Computed values

| compound | space group | case | theory | remark | result |
|---|---|---|---|---|---|
| baddeleyite-type hafnium oxide | - | (F_i–Lu_Hf) defect complex, charge -2, atom: F with 2 Hf at 2.18 to 2.26 Å, 7 O at 2.31 to 2.79 Å and 1 Lu at 2.44 Å, part of the defect | PBEsol ΔSCF on r2SCAN geometries | such values missed their lab check, which had only other elements | F 1s binding energy minus that of fluorine substituting for oxygen in charge state +1 -2.23 eV |
| zinc oxide (ZnO) | - | (Ga_Zn–Cu_Zn) defect complex, charge +1, spin 1/2, about C1 symmetry, nucleus: Ga with 4 O at 1.84 to 1.87 Å, part of the defect, 3.37 Å from the atom with the most spin | hybrid DFT (HSE06) | - | C_Q(⁶⁹Ga) -7.43 MHz; quadrupolar asymmetry parameter η_Q 0.55; spin density integrated over the atom's Voronoi cell 0.000 electrons |
| O interstitial at SiO2/4H-SiC interfaces on the two polar faces | - | 0.7 Å into the amorphous SiO2 from interface 1, the Si face, (0001), of 4H-SiC against SiO2, bonded to 1 C + 1 Si at charge +2, bonded to 1 Si at charge -2 | hybrid DFT (HSE06) | one site in one model | total spin magnetization in charge state +1 1 Bohr magnetons; nearest-neighbor distance of the O atom, to C, charge state +1 1.367 Å; IAO charge of the O atom, charge state +1 -0.54 e; Hirshfeld spin population of the most spin-polarized atom, C, charge state +1 0.52 Bohr magnetons |
| MoSi2 | I4/mmm | Fe migration by the vacancy mechanism, on Mo's site, paired with a vacancy of Mo | optB86b-vdW on r2SCAN geometries | the same calculation in r2SCAN missed its lab check; may not be converged with the cell's size; an upper bound | activation energy of diffusion at a fixed vacancy concentration 5.67 eV |
| gas-phase reaction MoCp2 + Si(OOH)(OSiH3)3 → MoH(OOSi(OSiH3)3)Cp2 | - | second reactant: a molecular model of a hydroperoxide; surface modeled: silica | PW6B95-D3(BJ)//ωB97X-D3(BJ) | not checked against measurements | TS enthalpy relative to isolated reactants (triplet surface, T = 298 K) 34.9 kJ mol⁻¹ |
| gaseous MnO | - | name: manganese monoxide | binary-encounter-Bethe (BEB) theory on G0W0 levels//ωB97X-D3(BJ) | not checked against measurements | electron-impact TICS at 10 eV 0.161 Å²; electron-impact TICS at 12 eV 0.646 Å²; electron-impact TICS at 15 eV 1.53 Å²; electron-impact TICS at 20 eV 2.78 Å²; electron-impact TICS at 30 eV 4.34 Å²; electron-impact TICS at 50 eV 5.68 Å² |
| Ru diffusion along the Σ3 (111)[1-10] symmetric tilt grain boundary in fcc Rh | - | - | RPBE | the same calculation in r2SCAN missed its lab check | activation enthalpy of diffusion in the [1-10] direction, including any defect formation enthalpy 3.29 eV; activation enthalpy of diffusion in the [11-2] direction, including any defect formation enthalpy 3.29 eV |
| low-cristobalite SiO2(101) with 4.9 single silanol groups per square nanometre | - | reaction O-Zr(NMe2)3* + NH2 → O-Zr(NMe2)2(NMeCH2)* + NH3 (hydrogen abstraction by a radical; following O-H* + Zr(NMe2)4 → O-Zr(NMe2)3* + HNMe2; the grafted Zr is bonded to one O and one OH of the surface), 1.63 nm² cell | r2SCAN+rVV10 | not checked against measurements; a lower path may exist; depends on whether the radical takes a hydrogen bond; the starting surface has a lower form | surface reaction barrier from the adsorbed reactant, E_act 0.01 eV; relative energy of the transition state (zero = separated reactants) -0.11 eV; backward barrier from the adsorbed products 1.03 eV; overall energy barrier including desorption (largest rise from any state to a later one) 0.15 eV |